DFT results

compound & space group & functional & bulk elastic modulus [GPa] \\
\hline
Ca$_{3}$Ta$_{2}$O$_{8}$ & I4$_{1}$/a, no. 88 & r2SCAN & 130 \\
Na2PdC2 & P-3m1 & r2SCAN+rVV10 & 51 \\
Nd3CdO & Pm-3m & r2SCAN & 74 \\
NiNb$_{2}$O$_{4}$(SeO$_{3}$)$_{2}$ & P$\bar{1}$, no. 2 & r2SCAN+U & 66 \\